Computed values

DD-RSH-CAM predicts that C₃H₆MoN₂O₆ in P2₁/m, #11 has a theoretical VBM–CBM gap of 5.97 eV.
HSEsol gives TaSnSTe₃ in P3m1, #156 a theoretical VBM–CBM gap of 0.00 eV.
hybrid DFT (HSE06) gives Sb₄Te₃ in R3̄m, #166 (-3% strain applied along the [112̄0] axis) a theoretical VBM–CBM gap of 0.00 eV.
HSE06+D3(BJ) gives C₄H₃F₂N in Pbca, #61 (pressure: 1 GPa) a theoretical VBM–CBM gap of 4.61 eV.